When CsMn2PdBr8 (P-1) is calculated with r2SCAN+U+rVV10, the V/N is 29.9 A^3/atom. We ran r2SCAN on BaSrAuGeSi2 (Fmmm) and found that its V/N is 25.5 A^3/atom. We ran r2SCAN on TmTcF7 (P2_1) and found that its V/N is 14.0 A^3/atom. We ran r2SCAN on Ca8Pd2In (C2/m) and found that its V/N is 31.5 A^3/atom. We ran r2SCAN on YAu2Sb (I4/mmm) and found that its V/N is 21.8 A^3/atom. We ran r2SCAN+rVV10 on Ag2HgSCl2 (Cmc21) and found that its V/N is 23.4 A^3/atom. We ran r2SCAN+rVV10 on PdH2Br6 (C2/c) and found that its V/N is 27.5 A^3/atom. When C12H12Br3N2Sb (P-1) is calculated with r2SCAN+rVV10, the V/N is 12.6 A^3/atom.